Computed values

r2SCAN+D3(BJ) predicts that tetragonal NaAgAl2S4 [I-4] (biaxial ε_∥ = -1%, (001) plane) has an energy relative to the unstrained structure of 0.561 meV per atom and a ⟨σ_∥⟩ (tension positive) of -0.419 GPa.
GFN1-xTB (tight binding) gives Ga4AlPAs4 [R3m] (-1.5% biaxial strain in the (0001) plane) an energy relative to the unstrained structure of 4.275 meV per atom and a ⟨σ_∥⟩ (tension positive) of -2.026 GPa.
PET-OMat-S (machine-learned potential) gives orthorhombic TaNbP2 [Pmm2] (biaxial ε_∥ = -0.75%, (010) plane) an energy relative to the unstrained structure of 1.741 meV per atom and a ⟨σ_∥⟩ (tension positive) of -2.316 GPa.
r2SCAN+D4 gives cubic copper(I) tetracyanoborate [P-43m] (biaxial ε_∥ = -1.6%, (001) plane) an energy relative to the unstrained structure of 0.546 meV per atom and a ⟨σ_∥⟩ (tension positive) of -0.348 GPa.
GFN1-xTB (tight binding) gives cubic Be3HgTe4 [P-43m] (biaxial ε_∥ = -1.5%, (110) plane) an energy relative to the unstrained structure of 5.405 meV per atom and a ⟨σ_∥⟩ (tension positive) of -2.445 GPa.
PBEsol predicts that cubic TiAuIn [F-43m] ((001) in-plane biaxial strain of +3%, no out-of-plane cell relaxation) has an energy relative to the unstrained structure of 26.76 meV per atom and a ⟨σ_∥⟩ (tension positive) of 6.699 GPa.
WC predicts that Ga2PAs [P3m1] (-0.5% biaxial strain in the (0001) plane) has an energy relative to the unstrained structure of 0.645 meV per atom and a ⟨σ_∥⟩ (tension positive) of -0.921 GPa.
r2SCAN gives tetragonal NaAgCdGeSe4 [I-4] (+1% axial strain along [100] at fixed cross-section) an energy relative to the unstrained structure of 0.493 meV per atom and an axial stress under uniaxial loading (tensile positive) of 0.573 GPa.
PET-OMAD-S (machine-learned potential) predicts that rock-salt SrS [Fm-3m] (+1.6% uniaxial strain along [111], other dimensions held) has an energy relative to the unstrained structure of 1.705 meV per atom and an axial stress under uniaxial loading (tensile positive) of 1.298 GPa.
LDA predicts that rhombohedral LaBiAl2O6 [R3] (biaxial ε_∥ = +2%, (0001) plane) has an energy relative to the unstrained structure of 11.29 meV per atom and a ⟨σ_∥⟩ (tension positive) of 8.246 GPa.
GFN1-xTB (tight binding) predicts that tetragonal Sn3Si7 [I-4m2] (biaxial ε_∥ = -1.5%, (001) plane) has an energy relative to the unstrained structure of 3.687 meV per atom and a ⟨σ_∥⟩ (tension positive) of -1.332 GPa.
PBEsol gives zinc-blende CdSe [F-43m] (+2% uniaxial strain along [110]) an energy relative to the unstrained structure of 1.495 meV per atom and an axial stress under uniaxial loading (tensile positive) of 0.860 GPa.
vdW-DF3-opt2 gives NaGeSb [P63mc] (+1% biaxial strain in the (0001) plane) an energy relative to the unstrained structure of 1.136 meV per atom and a ⟨σ_∥⟩ (tension positive) of 0.672 GPa.
r2SCAN predicts that rhombohedral Hg2Zn3Se4Te [R3m] (biaxial ε_∥ = -1%, (0001) plane) has an energy relative to the unstrained structure of 1.618 meV per atom and a ⟨σ_∥⟩ (tension positive) of -0.986 GPa.
optB88-vdW gives rhombohedral Ga2PSb [R3m] (biaxial ε_∥ = +2.4%, (0001) plane) an energy relative to the unstrained structure of 10.56 meV per atom and a ⟨σ_∥⟩ (tension positive) of 2.753 GPa.
r2SCAN+rVV10 gives NaAl2S3I [Cm] (-2.25% biaxial strain in the (001) plane, other dimensions held) an energy relative to the unstrained structure of 7.141 meV per atom and a ⟨σ_∥⟩ (tension positive) of -2.056 GPa.
rev-vdW-DF2 gives tetragonal Li5PS [P4/mmm] (uniaxial strain ε = -0.8% along [001]) an energy relative to the unstrained structure of 0.169 meV per atom and an axial stress under uniaxial loading (tensile positive) of -0.480 GPa.
MACE-MPA-0 (machine-learned potential) gives rhombohedral Ba2CaZn3O3S3 [R3] (biaxial ε_∥ = -1.5%, (0001) plane) an energy relative to the unstrained structure of 3.185 meV per atom and a ⟨σ_∥⟩ (tension positive) of -1.678 GPa.
PBEsol predicts that c-boron phosphide (uniaxial strain ε = -1% along [110]) has an energy relative to the unstrained structure of 1.444 meV per atom and an axial stress under uniaxial loading (tensile positive) of -3.932 GPa.
PET-OMat-S+D3(BJ) (machine-learned potential) predicts that orthorhombic BeZnSeTe [Pmm2] (+1.5% axial strain along [001] at fixed cross-section) has an energy relative to the unstrained structure of 1.429 meV per atom and an axial stress under uniaxial loading (tensile positive) of 1.365 GPa.
GFN1-xTB (tight binding) predicts that cubic tungsten [Im-3m] (uniaxial strain ε = +1% along [111]) has an energy relative to the unstrained structure of 2.130 meV per atom and an axial stress under uniaxial loading (tensile positive) of 3.733 GPa.
PET-OMAD-S (machine-learned potential) gives tetragonal Mg2YSi2 [P4/mmm] ((001) in-plane biaxial strain of +1.6%, no out-of-plane cell relaxation) an energy relative to the unstrained structure of 5.185 meV per atom and a ⟨σ_∥⟩ (tension positive) of 2.519 GPa.
PET-MAD-S 1.6+D3(BJ) (machine-learned potential) predicts that LaH2I [P-3m1] (+3.6% shear strain between [11-20] and [0001]) has an energy relative to the unstrained structure of 0.703 meV per atom and a shearing stress of 0.286 GPa.
LAK predicts that orthorhombic GaAlAsSb [Pmm2] (biaxial ε_∥ = -0.5%, (001) plane) has an energy relative to the unstrained structure of 0.347 meV per atom and a ⟨σ_∥⟩ (tension positive) of -0.476 GPa.